Computed values

When SnNiS (No. 198) is calculated with r2SCAN, the ε_1 at 633 nm is 7.4 and the imaginary relative permittivity (2nk) at 633 nm is 20.

When Ni4Mg8Y (No. 139) is calculated with r2SCAN, the ε_1 at 633 nm is -3.6 and the imaginary relative permittivity (2nk) at 633 nm is 16.

We ran r2SCAN on CoTa4As (No. 124) and found that its ε_1 at 633 nm is 7.8 and its imaginary relative permittivity (2nk) at 633 nm is 29.

When Mg8ScY2 (No. 12) is calculated with r2SCAN, the ε_1 at 633 nm is -9.8 and the imaginary relative permittivity (2nk) at 633 nm is 18.

When Ta2B (No. 140) is calculated with r2SCAN, the ε_1 at 633 nm is 6.8 and the imaginary relative permittivity (2nk) at 633 nm is 20.

We ran r2SCAN on AlPd12Zr3 (No. 123) and found that its ε_1 at 633 nm is 22 and its imaginary relative permittivity (2nk) at 633 nm is 43.

We ran r2SCAN on Ni2Mg2Ge (No. 71) and found that its ε_1 at 633 nm is -3.8 and its imaginary relative permittivity (2nk) at 633 nm is 12.

When Sn2ZnMg3 (No. 72) is calculated with r2SCAN, the ε_1 at 633 nm is 37 and the imaginary relative permittivity (2nk) at 633 nm is 40.

When AuPtTi2 (No. 123) is calculated with r2SCAN, the ε_1 at 633 nm is -4.0 and the imaginary relative permittivity (2nk) at 633 nm is 18.

When ZnRhZr2 (No. 123) is calculated with r2SCAN, the ε_1 at 633 nm is -6.1 and the imaginary relative permittivity (2nk) at 633 nm is 21.

When Ir2CoTa (No. 123) is calculated with r2SCAN, the ε_1 at 633 nm is 16 and the imaginary relative permittivity (2nk) at 633 nm is 28.

We ran r2SCAN on MnMo3 (No. 223) and found that its ε_1 at 633 nm is -8.6 and its imaginary relative permittivity (2nk) at 633 nm is 37.

When Pd4YCaGe2 (No. 187) is calculated with r2SCAN, the ε_1 at 633 nm is -3.2 and the imaginary relative permittivity (2nk) at 633 nm is 6.4.

We ran r2SCAN on Ba2Mg3AlSn4 (P-4m2) and found that its ε_1 at 633 nm is 9.7 and its imaginary relative permittivity (2nk) at 633 nm is 18.

When Rh4Pt (Immm) is calculated with r2SCAN, the ε_1 at 633 nm is -36 and the imaginary relative permittivity (2nk) at 633 nm is 30.

We ran r2SCAN+rVV10 on BiY5Se4 (No. 12) and found that its ε_1 at 633 nm is -0.57 and its imaginary relative permittivity (2nk) at 633 nm is 3.4.